Computed values

crystal  symmetry  system  functional  electron affinity [eV]
WSSe  No. 58  sheet, number of layers: 1  HSE06+D3  3.42
NaYSSe(11-20) surface  No. 160  6.0 Å thick film  HISS  2.45